First-principles data

crystal, symmetry, case, functional, remark, distance from the Cl defect atom to the nearest Rh site of the perfect lattice [angstrom]
rhodium silicide, P213, chlorine in an interstitial position, r²SCAN, another form may be the real one, 1.14